- orthorhombic CuInAl intermetallic in Amm2, +1.5% uniaxial strain along [100], other dimensions held: PBE density of states within about 0.4 eV of the Fermi level 0.350 states/eV per atom, energy relative to the unstrained cell 1.364 meV/atom, uniaxial stress, positive in tension 1.794 GPa
- titanium molybdenum rhenium sulfide TiMo2ReS8 in No. 156: LDA density of states within about 0.4 eV of the Fermi level 0.308 states/eV per atom, spin polarisation near the Fermi level 11.84 %, largest spin moment on one atom 0.419 μB
- rhombohedral CaTi$_{4}$S$_{8}$ (calcium titanium sulfide) in R-3m: optB88-vdW density of states within about 0.4 eV of the Fermi level 0.478 states/eV per atom
- hexagonal EuCo$_{2}$Al$_{9}$ intermetallic in P6/mmm, at 15 GPa: PBE (remark: doubtful) density of states within about 0.4 eV of the Fermi level 0.453 states/eV per atom, spin polarisation near the Fermi level 56.56 %
- CuO2 in Fd-3m: PBE+U density of states within about 0.4 eV of the Fermi level 0.770 states/eV per atom, largest spin moment on one atom 0.460 μB
- orthorhombic TaVSi$_{4}$ (tantalum vanadium silicide) in C222: r²SCAN density of states within about 0.4 eV of the Fermi level 0.360 states/eV per atom, energy relative to the P2 order -1.781 meV/atom
- monoclinic Ca$_{3}$CdCu$_{2}$O$_{6}$ (calcium cadmium copper oxide) in P2/m: PBE+D3(BJ) density of states within about 0.4 eV of the Fermi level 0.141 states/eV per atom
- orthorhombic HfW$_{3}$S$_{4}$O$_{4}$ in Cmmm, +1.5% biaxial strain in the (001) plane, other dimensions held: optB88-vdW density of states within about 0.4 eV of the Fermi level 0.406 states/eV per atom
- orthorhombic Fe$_{2}$PdNi$_{9}$ intermetallic in Cmmm: PBEsol density of states within about 0.4 eV of the Fermi level 1.052 states/eV per atom, spin polarisation near the Fermi level -53.10 %, largest spin moment on one atom 2.801 μB
- W6ZnSiSe6 in P-6, +2.25% uniaxial strain along [0001]: LDA density of states within about 0.4 eV of the Fermi level 0.320 states/eV per atom
- tetragonal NaGe$_{5}$ (sodium germanide) in P-42$_{1}$m, +2% uniaxial strain along [110]: r2SCAN+rVV10 density of states within about 0.4 eV of the Fermi level 0.186 states/eV per atom
- rhombohedral Sr$_{3}$NiIrO$_{6}$ (strontium nickel iridium oxide) in R-3c: PBE (remark: doubtful) density of states within about 0.4 eV of the Fermi level 0.428 states/eV per atom, spin polarisation near the Fermi level 6.45 %
- tetragonal LiSn$_{2}$SbBr$_{8}$ in P4mm: rev-vdW-DF2 (remark: doubtful) density of states within about 0.4 eV of the Fermi level 0.175 states/eV per atom
- hexagonal TaMo$_{3}$S$_{8}$ (tantalum molybdenum sulfide) in P-6m2, +1.5% biaxial strain in the (0001) plane: r²SCAN (remark: doubtful) density of states within about 0.4 eV of the Fermi level 0.168 states/eV per atom
- trigonal SnSi$_{5}$ (tin silicide) in P-3m1, on the lattice of GeSi5: PBEsol density of states within about 0.4 eV of the Fermi level 0.110 states/eV per atom
- Ti3V2Ge3 in P63/mcm, +1.6% uniaxial strain along [0001], other dimensions held: LDA (VWN) density of states within about 0.4 eV of the Fermi level 0.780 states/eV per atom
- SnGeGaSb3Te8 in Pm, +1.2% uniaxial strain along [010]: LDA density of states within about 0.4 eV of the Fermi level 0.402 states/eV per atom, uniaxial stress, positive in tension 0.571 GPa
- VW7N8 in P3m1, -0.75% uniaxial strain along [0001]: PBEsol density of states within about 0.4 eV of the Fermi level 0.416 states/eV per atom, energy relative to the unstrained cell 1.012 meV/atom, uniaxial stress, positive in tension -4.749 GPa
- monoclinic PtNi$_{3}$Si$_{4}$ (platinum nickel silicide) in Pm, -2.4% biaxial strain in the (001) plane, other dimensions held: TPSS (remark: doubtful: the average over energy may be far from the value at the Fermi level itself, and can even change the other way) density of states within about 0.4 eV of the Fermi level 0.266 states/eV per atom
- monoclinic Nb6C5 in C2/m, +2.4% biaxial strain in the (001) plane, other dimensions held: PBEsol density of states within about 0.4 eV of the Fermi level 0.360 states/eV per atom, mean in-plane stress, positive in tension 12.96 GPa
- monoclinic CrMn$_{3}$O$_{8}$ (chromium manganese oxide) in C2/m, -0.8% uniaxial strain along [001]: optB88-vdW density of states within about 0.4 eV of the Fermi level 0.314 states/eV per atom, spin polarisation near the Fermi level -36.63 %, largest spin moment on one atom 2.470 μB
- tetragonal W$_{3}$CrO$_{12}$ (tungsten chromium oxide) in P4/mmm: PBE density of states within about 0.4 eV of the Fermi level 0.294 states/eV per atom
- monoclinic Ca$_{3}$HgCu$_{2}$O$_{6}$ (calcium mercury copper oxide) in P2/m: r²SCAN density of states within about 0.4 eV of the Fermi level 0.132 states/eV per atom
- orthorhombic dicobalt germanide in Pnma: PBE density of states within about 0.4 eV of the Fermi level 1.020 states/eV per atom, spin polarisation near the Fermi level -19.21 %, largest spin moment on one atom 0.594 μB
- orthorhombic PdCo$_{2}$B (palladium cobalt boride) in Pnma, on the lattice of FeCo2B: SCAN density of states within about 0.4 eV of the Fermi level 0.618 states/eV per atom, spin polarisation near the Fermi level -54.06 %, largest spin moment on one atom 1.405 μB
- monoclinic Hf$_{3}$Zr$_{3}$CN$_{5}$ in P2/m: LDA density of states within about 0.4 eV of the Fermi level 0.294 states/eV per atom
- NbMo7N8 in P3m1: PBE density of states within about 0.4 eV of the Fermi level 0.443 states/eV per atom
- rhombohedral Sc$_{7}$CCl$_{12}$ in R-3, at 8 GPa: PBE density of states within about 0.4 eV of the Fermi level 0.353 states/eV per atom
- orthorhombic SbB$_{7}$N$_{8}$ in Amm2: GFN1-xTB (tight binding) density of states within about 0.4 eV of the Fermi level 0.236 states/eV per atom
- hexagonal W$_{2}$MoReS$_{8}$ (tungsten molybdenum rhenium sulfide) in P-6m2, at 2 GPa: rev-vdW-DF2 density of states within about 0.4 eV of the Fermi level 0.289 states/eV per atom
- TiMo3S4Se4 in Pmm2, +1% biaxial strain in the (010) plane: r2SCAN+rVV10 (remark: doubtful: the average over energy may be far from the value at the Fermi level itself, and can even change the other way) density of states within about 0.4 eV of the Fermi level 0.290 states/eV per atom
- trigonal TiTa$_{2}$AlCo$_{8}$ intermetallic in P3m1: rev-vdW-DF2 density of states within about 0.4 eV of the Fermi level 1.258 states/eV per atom, spin polarisation near the Fermi level -11.08 %, largest spin moment on one atom 0.477 μB